DFT results

rev-vdW-DF2 gives Pd1 V5 (Cmmm) a density of states within about 0.2 eV of the Fermi level of 0.927 states/eV per atom.
r²SCAN+D3(BJ) predicts that Be1 S2 Te2 Zn3 (C2) (remark: doubtful: it includes the strain energy of another functional's geometry) has an energy of mixing from BeZn3Te4 and BeZn3S4 in the I-42m structure of 42.72 meV/atom.
PBEsol predicts that AgMgRhH6 (F-43m) has a static dielectric constant of 17.0.
r²SCAN gives CuScCl4 (I-4) a static dielectric constant of 5.1.